Calculated properties

r2SCAN meta-GGA run on TaNiZn (space group Pmma) finished: CIELAB lightness L* = 79, CIE 1976 a* coordinate = 1, b* = 0.00, C*_ab = 1
r2SCAN meta-GGA run on La4Co2Rh (space group I-42d) finished: average net Bader charge per La atom = 1.07 e, average net Bader charge per Co atom = -1.35 e, average net Bader charge per Rh atom = -1.57 e
r2SCAN meta-GGA run on Mg4NiIrIn2 (space group P-6m2) finished: volume-normalised absorption cross-section of a small spherical particle in water over 400–700 nm = 19 μm²/μm³, volume-normalised absorption cross-section of a small spherical particle in water over 700–1350 nm = 6.4 μm²/μm³
r2SCAN meta-GGA run on AgIn2SbO6 (space group R3) finished: Sb–O nearest-neighbor distance = 1.99 Å, In–O nearest-neighbor distance = 2.12 Å, Ag–O nearest-neighbor distance = 2.27 Å
r2SCAN meta-GGA run on Sc2RhAl3 (space group P63/mmc) finished: volume-normalised absorption cross-section of a small spherical particle in water over 400–700 nm = 17 μm²/μm³, volume-normalised absorption cross-section of a small spherical particle in water over 700–1350 nm = 4.7 μm²/μm³
r2SCAN meta-GGA run on Y2B5 (space group P21/c) finished: 44 component of the elastic stiffness tensor in Voigt notation = 131 GPa, 55 component of the elastic stiffness tensor in Voigt notation = 82.5 GPa, 66 component of the elastic stiffness tensor in Voigt notation = 53.7 GPa, 15 component of the elastic stiffness tensor in Voigt notation = -9.1 GPa, 25 component of the elastic stiffness tensor in Voigt notation = 4.2 GPa, 35 component of the elastic stiffness tensor in Voigt notation = -41.3 GPa
r2SCAN meta-GGA run on Sc6SnSe3S2 (space group C2/m) finished: free-carrier plasma energy without interband screening = 2.63 eV, smallest principal Drude plasma energy ħω_p = 1.96 eV, position of the lowest plasmon resonance = 17.92 eV, plasmonic figure of merit −ε′/ε″ at 633 nm = 0.03, absorptance averaged over the solar spectrum in the opaque limit = 51 %, daylight transmittance of a 10 nm film = 46 %
r2SCAN meta-GGA run on TiFe2Pt3 (space group Pmmm) finished: first-neighbor distance r(Fe–Fe) = 2.56 Å, Fe–Pt nearest-neighbor distance = 2.67 Å, first-neighbor distance r(Pt–Pt) = 2.71 Å, Ti–Pt nearest-neighbor distance = 2.73 Å
r²SCAN shifted to the HSE06 gap + spin-orbit coupling run on K2BiNpO6 (space group Fm-3m) finished: 589 nm absorption coefficient due to k-conserving transitions = 0.44 per μm, ideal solar conversion efficiency of a 0.5 micron thick PV cell without phonon-assisted absorption = 9.6 %
r2SCAN meta-GGA run on BaPt2As2 (space group C2/m) finished: atomic volume = 24.2 A^3/atom
r²SCAN+rVV10 run on FrKH2 (space group R-3m) finished: atomic volume = 27.3 A^3/atom
r²SCAN+U run on ferrobustamite (Ca5FeSi6O18) finished: number of 3d electrons per iron atom in filled states = 6.2, barycentre of the filled part of the Fe 3d band referenced to the valence band edge E_v = -3.17 eV, number of 3p electrons per silicon atom in filled states = 0.9, barycentre of the filled part of the Si 3p band referenced to the valence band edge E_v = -5.89 eV, number of 2p electrons per oxygen atom in filled states = 5.2, barycentre of the filled part of the O 2p band referenced to the valence band edge E_v = -4.13 eV